DFT results

Q: What does r²SCAN+rVV10 give for a surface Al atom (bonded to 3 N, and to Cl of the adsorbate; 0.1 Å below the adsorbate-free surface's top heavy atom) beside intact adsorbed Cl2 on bare AlN(10-10) (coverage 1.08 per nm²) (remark: at best metastable, as a reacted form is lower)?
A: The shortest bond length Al-N is 1.83 Å, the longest bond length Al-N is 1.84 Å and the bond length Al-Cl (to the adsorbate) is 2.24 Å.